DFT results

rigid-ion Morse (force field) run on Ba1 O6 Sn1 Sr1 Zr1 (F-43m, #216), under biaxial strain of +1.2% in the (001) plane finished: strain energy E_s = 4.329 meV atom⁻¹, average in-plane stress (σ_xx + σ_yy)/2 (tensile > 0) = 3.971 GPa